Simulation summary

TiAlS$_{3}$ in Fddd was studied in r2SCAN+rVV10, where its ΔH$_{f}$ equals -1.4 eV per atom.